Q: What does r2SCAN give for Si-site As at the (110) twin boundary in NiSi (MnP structure type) (substituting for Si 3.3 Å from the boundary plane, one solute atom per 0.68 nm²) (remark: not checked against measurements)?
A: The bulk-to-segregation-site energy difference for the solute, substitutional in bulk NiSi as reference (negative = exothermic segregation) is 0.07 eV.

Task: estimate the r2SCAN+rVV10 result for vacancy-compensated La-doped Pca2₁ ZrO$_2$, La on 6.25% of cation sites and vacancies on 1.56% of O sites ((111) film at -3% biaxial strain, one quasi-random Zr30La2O63 cell, single domain, axis 1 the long one and 3 along the polarization as counted from fluorite) (remark: not checked against measurements).
Answer: elastic constant C$_{44}$ 74 GPa, elastic constant C$_{55}$ 68 GPa and elastic constant C$_{66}$ 101 GPa

Task: estimate the r2SCAN+rVV10//rev-vdW-DF2 result for SiH2N(C(CH3)(NCH3))(CH3) adsorbed on Sc/Si-terminated ScSi(010) (axes c < a < b) (remark: the same calculation in rev-vdW-DF2 missed its lab check; the program warned about an electronic state).
Answer: formation energy ΔE$_f$ with respect to gaseous CH$_4$, NH$_3$, SiH$_4$ and H$_2$ 2.69 eV

Q: What does rev-vdW-DF2 give for the Ti(HCl)NCl$_3$ adsorbate on the N/Ti-terminated TiN(100) facet (remark: some starts fell apart, so it may be short-lived)?
A: The adsorbate net charge from Bader charge analysis is -1.32 e, the ΔΦ$_{ads}$ at an area of 1.07 nm² per adsorbate is 1.18 eV and the maximum harmonic vibrational wavenumber of the adsorbate is 2682 cm-1.

Q: What does HISS give for a Si dangling bond (backed by three Si, a centre of the Pb family) with added S near the interface of Si(001) surface covered with Si$_4$O$_5$N$_2$ (0.9 Å into the Si from interface 1) (remark: one site in one model; a lower structure may be missing; the passivant also bonds to other atoms; a nearby site is lower; a lower state of another sort isn't counted; includes a wider rearrangement of the stack; the same calculation in HSE06 missed its lab check)?
A: The +1/-1 trap level above the silicon valence band edge is 1.26 eV.

Task: estimate the PW6B95-D3(BJ)//ωB97X-D3(BJ) result for the gas-phase addition MoO2I2 + H2 → MoH(O)(OH)I2 (remark: not checked against measurements).
Answer: 298 K activation enthalpy for the singlet channel measured from the separated-reactant asymptote 172.6 kJ mol⁻¹

Q: What does r2SCAN give for Mg on Zn's site next to Na on Zn's site in wurtzite ZnO (P63mc) (charge -1, atom: O with 1 Mg at 1.91 Å, 2 Zn at 1.91 Å and 1 Na at 2.18 Å, 1.9 Å from the defect)?
A: The O Bader charge q (ground state) is -1.39 e and the shift in the QTAIM atomic charge of O from its value in the defect-free crystal is -0.12 e.

Task: estimate the CCSD(T)//ωB97X-D3(BJ) result for the gas-phase ion-pair formation e⁻ + SeHMe → SeMe⁺ + H⁻ + e⁻ (remark: not checked against measurements).
Answer: thermochemical threshold at 0 K 11.32 eV